Computed values

Crystal	Space group	Case	Functional	Result	experimental value
InSnCrH6 (indium tin chromium hydride)	P-6m2, #187	-	rVV10	theoretical density 4.384 g cm⁻³; average nearest-neighbor distance ⟨d_NN⟩ 1.838 Å; a-axis lattice constant 4.732 Å; unit-cell parameter c 5.696 Å; avg. 1NN shell distance (H site) 1.664 Å	-
MoRu2B4 (molybdenum ruthenium boride)	Immm, #71	-	GGA-PBEsol	theoretical density 8.874 g cm⁻³; average nearest-neighbor distance ⟨d_NN⟩ 1.995 Å; a-axis lattice constant 2.982 Å; lattice parameter b 3.274 Å; unit-cell parameter c 13.09 Å; average of the 7 shortest interatomic distances from the Ru site 2.236 Å	-
Sc5SeO4	R-3m, #166	-	r²SCAN	theoretical density 4.831 g cm⁻³; average nearest-neighbor distance ⟨d_NN⟩ 2.285 Å; a-axis lattice constant 3.266 Å; unit-cell parameter c 41.04 Å; average of the 6 shortest interatomic distances from the O site 2.257 Å	-
Y2InGa2As5	I4mm	-	r²SCAN	theoretical density 5.985 g cm⁻³; average nearest-neighbor distance ⟨d_NN⟩ 2.679 Å; a-axis lattice constant 4.015 Å; unit-cell parameter c 27.77 Å; avg. 1NN shell distance (As site) 2.800 Å	-
Y5Ti3N8 (yttrium titanium nitride)	I4/mmm, #139	C2/m configuration, 58% heteroatomic pairs	r²SCAN	theoretical density 5.746 g cm⁻³; average nearest-neighbor distance ⟨d_NN⟩ 2.282 Å; a-axis lattice constant 6.603 Å; unit-cell parameter c 9.281 Å	-
BaNiIrSi2 (barium nickel iridium silicide)	I-4m2, #119	-	r²SCAN	theoretical density 7.304 g cm⁻³; average nearest-neighbor distance ⟨d_NN⟩ 2.551 Å; a-axis lattice constant 3.973 Å; unit-cell parameter c 12.80 Å; average of the 4 shortest interatomic distances from the Ni site 2.330 Å	-
Ru-Cu-Al compound Ru3Cu2Al5	P2/m, #10	-	r²SCAN	theoretical density 7.149 g cm⁻³; average nearest-neighbor distance ⟨d_NN⟩ 2.546 Å; a-axis lattice constant 6.489 Å; lattice parameter b 3.047 Å; unit-cell parameter c 6.647 Å; ∠(a, c) of the conventional cell 92.55 °	-
Fe3IrN (iron iridium nitride)	Pm-3m, #221	-	GGA-PBEsol	theoretical density 11.61 g cm⁻³; average nearest-neighbor distance ⟨d_NN⟩ 2.040 Å; a-axis lattice constant 3.767 Å; average of the 2 shortest interatomic distances from the Fe site 1.883 Å	-
CaWO3	P21/c	-	GGA-PBEsol	theoretical density 7.235 g cm⁻³; average nearest-neighbor distance ⟨d_NN⟩ 1.979 Å; a-axis lattice constant 6.300 Å; lattice parameter b 6.367 Å; unit-cell parameter c 7.090 Å; ∠(a, c) of the conventional cell 118.6 °	-
Ru2NiPdSi2 (ruthenium nickel palladium silicide)	P4/mmm, #123	-	r²SCAN	theoretical density 9.216 g cm⁻³; average nearest-neighbor distance ⟨d_NN⟩ 2.476 Å; a-axis lattice constant 2.904 Å; unit-cell parameter c 9.045 Å; average of the 8 shortest interatomic distances from the Pd site 2.811 Å	-
Nb-Co-Ni-Al compound NbCoNiAl	F-43m, #216	(001) in-plane biaxial strain of -1%	GGA-PBEsol	theoretical density 7.700 g cm⁻³; average nearest-neighbor distance ⟨d_NN⟩ 2.553 Å; distance from nickel to the closest atom in its first coordination shell 2.553 Å; longest Ni–neighbour distance in the first coordination sphere 2.553 Å; ε_⊥ (normal to the (001) plane) 1.672 %	-
rock-salt CaO	Fm-3m	-1.2% uniaxial strain along [110]	HSE	theoretical density 3.395 g cm⁻³; average nearest-neighbor distance ⟨d_NN⟩ 2.388 Å; distance from calcium to the closest atom in its first coordination shell 2.388 Å; longest Ca–neighbour distance in the first coordination sphere 2.405 Å; strain averaged over the two transverse directions 0.260 %	unstrained CaO (Fm-3m): density 3.4 g/cm³ (298 K)
TiNbSe2Te2	P3m1	-	r2SCAN+rVV10	theoretical density 6.226 g cm⁻³; average nearest-neighbor distance ⟨d_NN⟩ 2.643 Å; a-axis lattice constant 3.620 Å; unit-cell parameter c 13.02 Å; average of the 6 shortest interatomic distances from the Ti site 2.652 Å	-
In3AlP2Sb2	Amm2, #38	-	r²SCAN	theoretical density 4.896 g cm⁻³; average nearest-neighbor distance ⟨d_NN⟩ 2.558 Å; a-axis lattice constant 8.688 Å; lattice parameter b 8.673 Å; unit-cell parameter c 12.19 Å	-
Cu2ZnGeS3Te	P1	P1 order with 42% unlike pairs	r²SCAN	theoretical density 4.949 g cm⁻³; average nearest-neighbor distance ⟨d_NN⟩ 2.318 Å; a-axis lattice constant 6.698 Å; lattice parameter b 6.732 Å; unit-cell parameter c 7.735 Å	-
Sn2Pb2SeTe3	Cmmm, #65	-	r²SCAN	theoretical density 7.142 g cm⁻³; average nearest-neighbor distance ⟨d_NN⟩ 3.144 Å; a-axis lattice constant 9.017 Å; lattice parameter b 12.72 Å; unit-cell parameter c 4.514 Å; average of the 6 shortest interatomic distances from the Pb site 3.188 Å	-
WCoCu4	F-43m	-	GGA-PBEsol	theoretical density 11.67 g cm⁻³; average nearest-neighbor distance ⟨d_NN⟩ 2.451 Å; a-axis lattice constant 6.564 Å; average of the 16 shortest interatomic distances from the W site 2.752 Å	-
LaTlSe2 (lanthanum thallium selenide)	R-3m, #166	-	r²SCAN	theoretical density 6.432 g cm⁻³; average nearest-neighbor distance ⟨d_NN⟩ 3.111 Å; a-axis lattice constant 4.414 Å; unit-cell parameter c 23.00 Å; average of the 6 shortest interatomic distances from the La site 3.025 Å	-
In2SnS (indium tin sulfide)	Pmm2, #25	-	r²SCAN	theoretical density 5.064 g cm⁻³; average nearest-neighbor distance ⟨d_NN⟩ 2.730 Å	-
Ba-Cu-Ag-Zn compound Ba8Cu3Ag3Zn2	P1, #1	-	r²SCAN	theoretical density 5.130 g cm⁻³; average nearest-neighbor distance ⟨d_NN⟩ 2.980 Å; a-axis lattice constant 6.638 Å; lattice parameter b 6.640 Å; unit-cell parameter c 13.63 Å; avg. 1NN shell distance (Ag site) 2.796 Å	-
Ru4Pt3	Imm2	-	GGA-PBEsol	theoretical density 16.74 g cm⁻³; average nearest-neighbor distance ⟨d_NN⟩ 2.641 Å; a-axis lattice constant 2.697 Å; lattice parameter b 3.827 Å; unit-cell parameter c 19.02 Å; average of the 12 shortest interatomic distances from the Ru site 2.693 Å	-
Hg2Zn5Se7	I-4m2	-	GGA-PBEsol	theoretical density 6.312 g cm⁻³; average nearest-neighbor distance ⟨d_NN⟩ 2.488 Å; a-axis lattice constant 4.062 Å; unit-cell parameter c 40.83 Å; average of the 4 shortest interatomic distances from the Se site 2.503 Å	-
Ge3Sn3Se5Te	C2/m, #12	-	r²SCAN	theoretical density 5.934 g cm⁻³; average nearest-neighbor distance ⟨d_NN⟩ 2.904 Å; a-axis lattice constant 13.21 Å; lattice parameter b 5.887 Å; unit-cell parameter c 8.330 Å; ∠(a, c) of the conventional cell 108.7 °	-
AuBiO2 (gold bismuth oxide)	P2_1/m, #11	-	rev-vdW-DF2	theoretical density 10.35 g cm⁻³; average nearest-neighbor distance ⟨d_NN⟩ 2.080 Å; a-axis lattice constant 6.469 Å; lattice parameter b 3.648 Å; unit-cell parameter c 6.637 Å; ∠(a, c) of the conventional cell 116.3 °	-
Cs-Sn-Bi compound CsSn4Bi3	P4/mmm, #123	-	r²SCAN	theoretical density 6.885 g cm⁻³; average nearest-neighbor distance ⟨d_NN⟩ 3.167 Å; a-axis lattice constant 5.951 Å; unit-cell parameter c 8.410 Å; average of the 9 shortest interatomic distances from the Sn site 3.602 Å	-
Ta2HfS2Se4	P3m1, #156	-	r2SCAN+D3(BJ)	theoretical density 7.474 g cm⁻³; average nearest-neighbor distance ⟨d_NN⟩ 2.579 Å; a-axis lattice constant 3.470 Å; unit-cell parameter c 19.61 Å; average of the 6 shortest interatomic distances from the Hf site 2.540 Å	-
Fe-Pt-Ga compound FePt2Ga	P4/mmm, #123	-	GGA-PBEsol	theoretical density 15.32 g cm⁻³; average nearest-neighbor distance ⟨d_NN⟩ 2.681 Å; a-axis lattice constant 3.895 Å; unit-cell parameter c 3.684 Å; average of the 12 shortest interatomic distances from the Pt site 2.705 Å	-
Ag2Si3	P-3m1	-	r²SCAN	theoretical density 5.384 g cm⁻³; average nearest-neighbor distance ⟨d_NN⟩ 2.518 Å; a-axis lattice constant 3.692 Å; unit-cell parameter c 7.838 Å; average of the 7 shortest interatomic distances from the Ag site 2.756 Å	-
Ni-Au compound Ni3Au4	I4/mmm, #139	AFM stacking of FM (100) layers	GGA-PBEsol	theoretical density 16.17 g cm⁻³; average nearest-neighbor distance ⟨d_NN⟩ 2.548 Å	-
Ba3SnO4	Pmm2	-	r²SCAN	theoretical density 6.266 g cm⁻³; average nearest-neighbor distance ⟨d_NN⟩ 2.433 Å; a-axis lattice constant 4.109 Å; lattice parameter b 9.635 Å; unit-cell parameter c 3.981 Å; avg. 1NN shell distance (O site) 2.688 Å	-
Ga2AlB2As5	R3m, #160	R3m configuration, 10% heteroatomic pairs	HSE	theoretical density 4.915 g cm⁻³; average nearest-neighbor distance ⟨d_NN⟩ 2.236 Å; a-axis lattice constant 3.756 Å; unit-cell parameter c 93.34 Å	-
Cd-In-Sn compound Cd2InSn	P2_1/m, #11	-	GGA-PBEsol	theoretical density 7.924 g cm⁻³; average nearest-neighbor distance ⟨d_NN⟩ 2.961 Å; a-axis lattice constant 6.028 Å; lattice parameter b 5.380 Å; unit-cell parameter c 6.063 Å; ∠(a, c) of the conventional cell 102.3 °	-